A neutral Ru vacancy in HfRu2FeC [P4/mmm] (30-atom cell, from the pure elements) was studied in SevenNet-l3i5 (machine-learned potential), where its formation energy E_f equals 1.89 eV.
Within MACE-MPA-0 (machine-learned potential), wolframite-type indium orthoniobate is found to have a ΔHf of -2.35 eV/atom.